First-principles data

| formula | symmetry | functional | Br-site Vzz [×10²¹ V/m²] | quadrupole asymmetry parameter for bromine | magnitude of CQ(Br) [MHz] | highest-frequency Br NQR line [MHz] | Cl-site Vzz [×10²¹ V/m²] | quadrupole asymmetry parameter for chlorine |
|---|---|---|---|---|---|---|---|---|
| monoclinic C6H6BrClKNO3S | P21/c | r²SCAN+rVV10 | 94.4 | 0.02 | 705 | 353 | 34.9 | 0.11 |